Calculated properties

We ran hybrid DFT (HSE06) on monoclinic (P21/c) Hf0.5Zr0.5O2 with Ge on 3.12% of the cation sites and Ce on 3.12% of the cation sites (stress-free, one quasi-random Hf15Zr15GeCeO64 cell) and found that its mean static permittivity (at fixed strain) is 18.7, its lowest principal static permittivity (at fixed strain) is 16.1, its middle principal static permittivity (at fixed strain) is 19.0 and its highest principal static permittivity (at fixed strain) is 21.0.

When Pt_Al in α-aluminium oxide (charge 0, spin 1/2, about C1 symmetry, nucleus: Al with 6 O at 1.84 to 1.99 Å, 2.81 Å from the atom with the most spin) is calculated with DD-PBE0 on HSE06 geometries (remark: the isotropic part lacks core polarization), the isotropic ²⁷Al hyperfine coupling a is -5.82 MHz and the axial ²⁷Al hyperfine coupling b (A∥ = a + 2b) is 0.58 MHz.

We ran r2SCAN with semicore states on an O atom (bonded to 3 In and 1 Ga at 2.00 to 2.19 Å) in amorphous InGaZnO_x (In/Ga/Zn molar ratio 3/2/1) (defect-free, quenched sample 6) (remark: such values missed their lab check; a learned potential made the glass; the sign means little, as η is near 1) and found that its quadrupole coupling C_Q of ¹⁷O is 3.24 MHz.

When SiHCH3 adsorbed on Mo/Si-terminated tetragonal MoSi2(110) is calculated with r2SCAN+rVV10//rev-vdW-DF2 (remark: the same calculation in rev-vdW-DF2 missed its lab check), the formation energy (against CH4(g), SiH4(g) and H2(g)) is -0.98 eV.

When a surface Hf atom (bonded to 6 O; 1.7 Å below the adsorbate-free surface's top heavy atom) beside reacted O3 (split into HO2 (with H from the slab, on Hf) and H2NO (with NH2 from the slab, with no bond to the surface)) on aminated m-HfO₂(001) with 3.8 bridging NH₂/nm² and 3.8 bridging OH/nm² (coverage 0.95 per nm²) is calculated with r2SCAN ΔSCF on r2SCAN+rVV10 geometries (remark: its lab check passed, but had no case like this; the surface is metastable, as it has a lower form; its calibration, in a metal, may not carry over; other products may be lower; less sure for a transition metal in a compound), the core-level Hf 4f7/2 binding energy (from the vacuum level of the adsorbate-free surface, calibrated to one measured line) is 20.84 eV.

When SiMe3(NMe2) adsorbed on GaN(0001), with three Cl for every four top Ga atoms (coverage 0.95 per nm², intact) is calculated with r2SCAN+rVV10 (remark: the gap nearly closes, so it's sensitive to the cell and method; the slab has an unscreened polarization field), the net Bader charge on the adsorbate is 0.01 e and the vacuum level shift on adsorption is -0.14 eV.

When Ir_Ga in zinc blende gallium monophosphide (net spin 1 μB at charge +1 and 0 μB at charge 0) is calculated with HISS (remark: the spin is unsure; a lower electronic state was found; such values missed their lab check), the relaxation energy (charge +1, from the geometry of charge 0) is 0.27 eV, the Huang Rhys factor (charge +1, from the geometry of charge 0) is 26, the effective phonon energy (charge +1, along the +1/0 configuration coordinate) is 10 meV, the relaxation energy (charge 0, from the geometry of charge +1) is 0.27 eV, the Huang Rhys factor (charge 0, from the geometry of charge +1) is 18 and the effective phonon energy (charge 0, along the +1/0 configuration coordinate) is 14 meV.

When 2H-MoS₂ (space group P63/mmc) with Te replacing 2.08% of the S atoms (7.7×10²⁰ cm⁻³) (bulk layered crystal, periodic array of neutral dopants, at the undoped r2SCAN+rVV10 lattice, no spin-orbit coupling) is calculated with HSE06 on r2SCAN+rVV10 geometries (remark: not checked against measurements), the number of free carriers per dopant in the host's bands is 0.00, the calculated band gap of the undoped host is 1.489 eV and the calculated gap between the doped cell's filled and empty bands (at the sampled k-points) is 1.420 eV.

When an excess Ga atom in non-crystalline Ru₇₀Ta₃₀ (relaxed from the largest voids, mean over sites) is calculated with PBEsol on r2SCAN geometries (remark: not checked against measurements; a learned potential made the glass; other atoms move most in some hops), the solution energy at the easiest hop's saddle (against bulk Ga) is 1.01 eV.

When an O atom (neighbours Ga at 1.86 Å (which has 4 O), Ga at 1.98 Å (5 O), Ga at 2.00 Å (4 O), Ga at 2.14 Å (4 O); 3.1 Å from the defect) at an O vacancy (charge +1; the missing O was bonded to 2 Ga and 1 Zn; nearest metals Ga at 1.7 Å, Zn at 2.3 Å, Ga at 3.1 Å, Ga at 3.3 Å and Ga at 3.4 Å) in amorphous Ga-Zn-O with Ga:Zn = 2:1 is calculated with DFT (r2SCAN) (remark: a learned potential made the glass; it may ionize in a larger cell; this form is never the stable one in HSE06), the net s spin on the atom (in its PAW sphere) is 0.007 electrons and the net p spin on the atom (in its PAW sphere) is 0.040 electrons.

We ran HSE06 on r2SCAN geometries on an O atom (bonded to 1 In and 2 Ga; 3.52 Å from the defect) at an O vacancy holding one H (charge +1; as H on metal; the missing O was bonded to 1 In and 2 Ga; nearest metals Ga at 2.0 Å, In at 2.1 Å, Ga at 2.2 Å, Ga at 3.1 Å and In at 3.6 Å) in amorphous In-Ga-Zn oxide (In:Ga:Zn = 1:4:1) (remark: such values missed their lab check; a learned potential made the glass) and found that its quadrupole coupling C_Q of ¹⁷O is 5.21 MHz.

We ran hybrid DFT (HSE06) on Sc_Si in orthorhombic disilicon dinitride oxide (Cmc2₁, #36) (charge +1, spin 1, about C1 symmetry, nucleus: O with 2 Si at 1.61 to 1.64 Å, 2.64 Å from the atom with the most spin) and found that its isotropic ¹⁷O hyperfine coupling a is -6.11 MHz, its axial ¹⁷O hyperfine coupling b (A∥ = a + 2b) is -2.39 MHz, its quadrupole coupling eQVzz/h of ¹⁷O is -5.22 MHz, its field-gradient asymmetry η is 0.21, its net spin on the atom (in its Voronoi cell) is 0.025 electrons and its net s spin on the atom (in its PAW sphere) is 0.002 electrons.